Calculated properties

Calculations on substitutional hydrogen on an oxygen site, H_O, in amorphous indium gallium zinc oxide (In:Ga:Zn = 2:1:3) (mean over sites) with HISS (remark: a learned potential made the glass; not checked against measurements) yield a ΔE per H for filling the vacancy from H2(g), q = 0 (empty) → +1 (filled), EF = E_CBM (negative = favorable) of -0.33 eV and a ΔE per H for filling the vacancy from H2(g), q = +2 (empty) → +1 (filled), EF = E_CBM (negative = favorable) of -0.85 eV.
Calculations on the reaction Ir(EtCp)* + H* → Ir* + EtCpH* on Ir(211) (EtCpH: 1-ethylcyclopentadiene) with r²SCAN+rVV10//rev-vdW-DF2 (remark: the same calculation in rev-vdW-DF2 missed its lab check; the saddle is only one stage's, and another may be higher; DFT didn't follow the whole path) yield a reaction barrier referenced to the separately adsorbed reactants of 1.66 eV.
Calculations on the band of the Si-H stretch of SiH3 bonded to Si (the lower in wavenumber of 2 such; one mode per cell) at the reacting site after the step Si2H6(g) → Si2H5* + H* (at neighbouring atoms of two dimers in one row (bare Ge and bare Ge)) on adsorbate-free Ge(001)-(2x1) (2.6 nm² cell) with PBEsol (remark: the product may have lower forms) yield an ω_harm of 2033 cm-1.
With r²SCAN+rVV10, we obtain for Pca2₁ ZrO2 with 12.5% Sm on cation sites, compensated by vacancies on 3.12% of O sites (stress-free, one quasi-random Zr28Sm4O62 cell, uniform polarization reversal through the tetragonal structure) (remark: not checked against measurements; a more distorted form of the stress-free polar phase is lower; the tetragonal structure is distorted; the reversed state isn't stable) a barrier height to the tetragonal (t) phase of 5.2 meV per formula unit.
With HSE06 on r²SCAN+rVV10 geometries, we obtain for tetragonal (P42/nmc) Hf0.5Zr0.5O2 with Ni on 9.38% of the cation sites and compensating vacancies on 4.69% of the O sites (stress-free, one quasi-random Zr15Hf14Ni3O61 cell) (remark: not checked against measurements; the tetragonal cell is distorted, and is tetragonal only on average) a computed electronic band gap (counting any defect levels) of 4.8 eV.
With optB88-vdW//r²SCAN+rVV10, we obtain for bis(ethylcyclopentadienyl)ruthenium adsorbed on a full inhibitor layer of aniline (bound by aniline → C6H6N* + ½ H2; 2.0 per nm²), less one molecule per cell, on clean (0001) facet of Co (1.47 nm² cell) (remark: not checked against measurements) a non-dissociative adsorption energy (negative if bound) of -1.19 eV.
Calculations on an adsorbed Cu monomer on Ta(110) with a quarter monolayer of Cu alloyed into the top layer with r²SCAN+rVV10 (remark: the added element's arrangement is assumed) yield a d(ad–Cu), shortest, most stable site of 2.38 Å, an adatom height at the lowest-energy site, relative to the outermost atom of the clean surface of 1.57 Å, a Bader charge in the most favourable adsorption site of -0.40 e and an adatom local spin magnetic moment, magnitude, by Hirshfeld analysis at the energetically most favourable site of 0.00 μ_B.
Calculations on oxygen vacancy in low-density amorphous InGaZnO4 (5.53 g/cm³) (mean over samples) with HSE06 + transition-state theory with r²SCAN prefactors (remark: a learned potential made the glass; not checked against measurements) yield a log10 of the effective defect diffusivity in cm²/s at 100 °C, Fermi level at the conduction band minimum, including trapping at charge 0 of -21.7, a log10 of the effective defect diffusivity in cm²/s at 200 °C, Fermi level at the conduction band minimum, including trapping at charge 0 of -17.4, a log10 of the effective defect diffusivity in cm²/s at 300 °C, Fermi level at the conduction band minimum, including trapping at charge 0 of -14.6 and a log10 of the effective defect diffusivity in cm²/s at 400 °C, Fermi level at the conduction band minimum, including trapping at charge 0 of -12.7.
With PBE0-D3(BJ)//ωB97X-D3(BJ), we obtain for the gas-phase dissociative ionization e⁻ + TiHCl → TiH⁺ + Cl + 2 e⁻ (remark: not checked against measurements) a thermodynamic threshold (T = 0 K) of 11.49 eV.
With r²SCAN, we obtain for the (H_i + H_i) complex in theta-Al2O3 (C2/m) (in its lowest form at each charge) (remark: the pair may not be bound; not checked against measurements) a (0/2-) transition level above the valence band of 4.21 eV, a pressure coefficient of the (0/-2) charge transition level with respect to the valence band edge of 15 meV/GPa and a pressure coefficient of the depth of the (0/-2) charge transition level below the conduction band edge of 30 meV/GPa.
With r²SCAN+rVV10//rev-vdW-DF2, we obtain for the reaction Al(C2H5)2F* → Al(C2H5)2* + F* on Al/Co-terminated CoAl(110) (remark: this method puts whole depositions too far uphill; the slab's lower magnetic state isn't used) a ΔE_rxn (species adsorbed separately) of 0.53 eV.
Calculations on the asymmetric 52.2° Σ75 CSL boundary (3 -4 0)/(2 -11 10) decorated with carbon in RuAl (structure type CsCl) (lowest arrangement found, 1.5 solute atoms per nm²) with r²SCAN yield a nearest-neighbour C–Ru spacing (minimum) of 1.94 Å, a mean Bader charge on solute C of -1.39 e and a ⟨V_Voronoi⟩ of solute C of 8.5 Å^3.